{"formula": "H/Si(100)-(2×1) at one H per dimer atom", "case": "reaction Si-H* + SnCl4 → Si-SnCl3* + HCl, slab cell with a surface area of 1.18 nm²", "xc": "rev-vdW-DF2//r2SCAN+rVV10", "remark": "not checked against measurements", "ΔE_rxn (separated reactants → adsorbed products) [eV]": -0.64, "energy of desorption of the volatile product [eV]": 0.25}
{"formula": "bare cubic TaN(100), distorted", "case": "tetraisopropoxohafnium adsorbed, 1.54 nm² cell", "xc": "rev-vdW-DF2//r2SCAN+rVV10", "remark": "not checked against measurements; a structure isn't fully relaxed; its electronic state is in doubt; the ideal slab's distortion is peculiar to this cell", "ΔE_ads for the molecularly adsorbed state (negative = stable) [eV]": -4.08}
{"formula": "bare W(110)", "case": "reaction [C6H6N]* + MoCp2H2 → H* + [C6H6N]MoH(C5H5)2* (MoCp2H2 = bis(cyclopentadienyl)dihydridomolybdenum) at a full inhibitor layer of aniline (bound by aniline → C6H6N* + ½ H2; 2.7 per nm²), 1.48 nm² cell, gas at 10 Pa", "xc": "transition-state theory on r2SCAN+rVV10", "remark": "not checked against measurements; from a constrained structure, not a true saddle; the product can fall back, so it assumes a further step that takes 1 s; the true top may be higher; with estimated vibrations", "log10 of the net rate per site in s⁻¹ at 150 °C, for this reaction in the absence of competing ones": -9.7, "log10 of the net rate per site in s⁻¹ at 250 °C, for this reaction in the absence of competing ones": -8.8, "log10 of the net rate per site in s⁻¹ at 350 °C, for this reaction in the absence of competing ones": -9.6}
{"formula": "amorphous HfO₂ with 6.7 OH per nm² after the reaction O-H* + MoCp2H2 → O-MoH(C₅H₅)₂* + H₂", "case": "H2 adsorbed, slab cell with a surface area of 1.19 nm²", "xc": "ωB97M-V//r2SCAN+rVV10", "remark": "not checked against measurements; one patch of a glass that a learned potential made; the reference surface relaxed to a lower form", "ΔE_ads for the molecularly adsorbed state (negative = stable) [eV]": -0.14}